Calculations on a Ga atom (with a share of the trapped electrons; neighbours O at 1.90, 1.97 and 2.02 Å; nearest metal In at 3.17 Å; 1.74 Å from the defect) at an O vacancy (charge 0; the missing O was bonded to 1 In and 2 Ga; nearest metals Ga at 1.7 Å, Ga at 2.0 Å, In at 2.4 Å, In at 2.9 Å and Ga at 3.7 Å) in amorphous In-Ga-O with In:Ga = 2:1 with r²SCAN (remark: not checked against measurements; a learned potential made the glass; it may ionize in a larger cell; with the core hole its sign may differ) yield an initial-state gallium 1s core-electron binding energy minus its mean value in the film without defects of 0.12 eV and an initial-state Ga 1s core-level shift (CLS) from the same atom's binding energy in the pristine structure of -0.06 eV.
With G0W0@ωB97X-D3(BJ)//ωB97X-D3(BJ), we obtain for gaseous MoCp(CO)2 (name: dicarbonyl(cyclopentadienyl)molybdenum) (remark: not checked against measurements) a vertical ionization energy from occupied level 1 (counted from the HOMO, degenerate levels as one) of 7.1 eV, a vertical ionization energy from occupied level 2 (counted from the HOMO, degenerate levels as one) of 7.4 eV, a vertical ionization energy from occupied level 3 (counted from the HOMO, degenerate levels as one) of 7.7 eV, a vertical ionization energy from occupied level 4 (counted from the HOMO, degenerate levels as one) of 9.8 eV, a vertical ionization energy from occupied level 5 (counted from the HOMO, degenerate levels as one) of 13.1 eV and a vertical ionization energy from occupied level 6 (counted from the HOMO, degenerate levels as one) of 13.5 eV.